Al (Fm-3m), Mg migration by the vacancy mechanism, path: the lowest for long-range travel, on Al's site, paired with a vacancy of Al
functional: r²SCAN
diffusion barrier: 0.71 eV

Si-N bond breaking by aqueous NH₄⁺/HF₂⁻ etchant in the Si nitride model cluster Si(OH)₃-NHSiH₃, associative mechanism, 3 additional explicit waters, preformed etchant complex at 1 mol/L
functional: PBE0-D3(BJ)/SMD//B3LYP-D4
remark: this method missed its lab check; ωB97M-V's Si-N barriers are far below those from measured etch rates
Δ‡G at 25 °C (greatest increase from the reactants or any preceding local minimum): 52.5 kJ mol⁻¹
log10 of the Eyring rate constant per bond (s⁻¹) at 25 °C and 1 M preassociated etchant: 3.6

the reaction CCCHCHCHCHCHO* + O* → CCCHCHCHCHCO* + OH* on Cu(111)
functional: non-spin-polarized r2SCAN+rVV10//rev-vdW-DF2
remark: the same calculation in rev-vdW-DF2 missed its lab check; these minima needn't be the lowest
activation barrier of the forward step, referenced to the local minimum just before the saddle point: 1.394 eV
reverse activation energy relative to the adjacent product-side local minimum: 0.609 eV

α-Ti (P6₃/mmc), substitutional Re (Re_Ti)
functional: r²SCAN
remark: the same calculation in PBEsol missed its lab check
Ω_rel: -4.2 Å³
slope of the defect formation energy versus biaxial strain in the (001) plane (tensile positive): 23 meV/%
strain derivative of the defect formation energy for uniaxial stress along [100] (tensile strain positive), minimum over defect orientations: -87 meV/%
strain derivative of the defect formation energy for uniaxial stress along [100] (tensile strain positive), maximum over defect orientations: 54 meV/%

a-Si₃N₄ surface bearing 4.3 NH₂ groups and 4.3 NH groups per nm², reaction [C5H7O2]* + HfCp(NMe2)3 → NMe2* + [C5H7O2]Hf(C5H5)(NMe2)2 (HfCp(NMe2)3 = (cyclopentadienyl)tris(dimethylamido)hafnium) at a full inhibitor layer of acetylacetone (enol) (bound by Hacac + NH2* → C5H7O2* + NH3; 3.4 per nm²), A = 1.16 nm² per cell
functional: rev-vdW-DF2//r2SCAN+rVV10
remark: not checked against measurements; a structure isn't fully relaxed; from a constrained structure, not a true saddle; its edge-sharing tetrahedra may be unusually reactive; one patch of a glass that a learned potential made; other bonds change too; the slab has a lower form
apparent activation energy relative to the separated reactants: 4.76 eV
activation barrier from the adsorbed state: 5.32 eV

loss of one H atom from adsorbed CH₃ to the Mo(110) surface, leaving CH₂* and H*
functional: rev-vdW-DF2
C–H distance in the transition state, breaking bond: 1.59 Å
rigid-slab imaginary frequency at the first-order saddle point, given as a positive number: 1093 cm^-1
q_Bader(ads) at the TS: -0.79 e
zero-point energy contribution to the forward activation barrier: -0.15 eV

bare non-crystalline InGaZnO₄, N atom (bonded to 2 H and C, and to Zn of the surface; donating an H bond to O) of intact adsorbed aniline, areal coverage of 0.86 per square nanometer
functional: PBEsol ΔSCF on r2SCAN+rVV10 geometries
remark: not checked against measurements; one small patch, and a learned potential made the glass
N 1s binding energy shift relative to N bonded to 2 H and C in gas-phase aniline: 1.04 eV

slab model of the tetragonal ZrO₂ (001) surface (P42/nmc, free-standing, 6 cation layers), indexed in a 3.6 × 3.6 × 5.2 Å basis, double-sided H₂O adsorption, 4 per side per 26 Å² cell
functional: LDA on r2SCAN+rVV10 geometries
remark: the same calculation in r2SCAN+rVV10 missed its lab check; it may have no barrier to the lower form; only metastable
surface energy per unit area (mean of both faces, relative to the crystal and free H2O at 0 K): -1.77 J/m^2
ΔE per adsorbed H₂O with respect to the clean film (negative when adsorption is favored): -1.383 eV

(3-dimethylaminopropyl)dimethylindium adsorbed on bare bixbyite In2O3(111), molecularly adsorbed at 0.56 per nm²
functional: r2SCAN+rVV10
remark: not checked against measurements; partly dissociated, with a bond stretched by over 18%; electrons probably enter the slab's conduction band, so it's sensitive to the cell and method; a lower structure may have been missed
energy of adsorption, negative when adsorption is favorable: -2.59 eV

bare TiN(100), C atom (bonded to O and W; one of 5 alike) of intact adsorbed W(CO)6, coverage 0.86 per nm²
functional: r2SCAN+rVV10
C-O bond distance: 1.14 Å
C-W bond distance: 2.08 Å
height relative to the topmost heavy atom of the surface before adsorption: 4.6 Å

C1 Re2 (P6₃/mmc), J ⟂ [1̄21̄0] within the (101̄1) surface plane, single crystal, Fuchs-Sondheimer-type diffuse surfaces with p = 0
functional: r2SCAN + a Boltzmann size-effect model
remark: not checked against measurements; its bulk resistivity comes from a calculation that missed its lab check
ρ(295 K) of a square wire, w = h = 5 nm: 13.8 μΩ cm
ρ(295 K) of a square wire, w = h = 10 nm: 9.25 μΩ cm
ρ(295 K) of a square wire, w = h = 20 nm: 6.94 μΩ cm

N vacancy near the interface of Si₃N₄ deposited on the polar faces of Al₀.₂₅Ga₀.₇₅N, 4.0 Å into amorphous Si₃N₄ from interface 2 (N face, (0001̄), of Al₀.₂₅Ga₀.₇₅N), site bonded to 3 Si
functional: HSE
remark: one site in one model; this method missed its lab check
A_iso(29Si) of the atom with the highest spin population, q = 0: -570.8 MHz

amorphous HfO₂ with an unpassivated surface, etch step *HfF3 + HF(g) → *HfF3-F + H (on 1 O) (HF splitting its H-F bond; once the site has reacted with 3 HF), surface area of 1.19 nm² per cell
functional: RPBE//r2SCAN+rVV10
remark: not checked against measurements; one patch of a glass that a learned potential made; other bonds change too; the product isn't quite the equation's
ΔE_rxn (separated reactants → product): 0.09 eV

the gas-phase dissociation Rh(Me-amd)2 → Rh(Me-amd) + Me-amd, Me-amd: N,N'-dimethylacetamidinato
functional: r2SCAN-D4//ωB97X-D3(BJ)
remark: not checked against measurements; a ground state's spin is unsure
energy required to break the bond at T = 0 K: 4.12 eV

gaseous WH3, name: tungsten trihydride
functional: ωB97M-V//ωB97X-D3(BJ)
W 5d component of the MO hosting the attached electron after geometry relaxation of the anion: 70 %
H 1s component of the MO hosting the attached electron after geometry relaxation of the anion: 20 %
excess-electron orbital weight outside the occupied free-atom shells (relaxed anion): 6 %
RMS radius of the excess-electron orbital in the relaxed anion: 1.7 Å

the reaction Ta(NH2)(HF)* → Ta(NH2)* + HF* on N-terminated ε-TaN(10-11)
functional: r2SCAN+rVV10//rev-vdW-DF2
remark: the same calculation in rev-vdW-DF2 missed its lab check; freeing the products takes more than this barrier; a reactant or product has no intact minimum
activation barrier relative to the adsorbed reactant: 0.28 eV